We ran r²SCAN+rVV10 on Na3Sr2YbBiAs2 in Amm2 and found that its ΔHf is -1.0 eV atom⁻¹. We ran r²SCAN+U on α-MnF4 and found that its stiffness matrix element C16 is 1.6 GPa.